A random distribution of Ti on the Cu sublattice of Cu (copper) (Fm-3m) (2.9 per 100 lattice sites) was studied in r²SCAN on PBEsol geometries, where its approx. Cu share of PDOS(EF) equals 84 % and its approx. Ti share of PDOS(EF) equals 16 %.

Within DFT-r2SCAN, one impact of a neutral 50 eV Ar atom on slab of Si0.5Ge0.5(100)-(2×1) with one Cl at each end of every surface dimer (incident at 55° from the normal, on a line that passes 1.64 Å from Cl 2.0 Å above the top and 1.44 Å from Cl 1.9 Å above the top, slab at 0 K, at the moment of the greatest force on the projectile) (remark: not checked against measurements; one trajectory, not a mean) is found to have a P.E. w.r.t. the resting slab and a non-interacting projectile of 12.22 eV.